[PBEsol] Sc3HfSn2C2 (P3m1): computed bandgap = 0.00 eV
[PBEsol] LaPt4 (I4/mmm): computed bandgap = 0.00 eV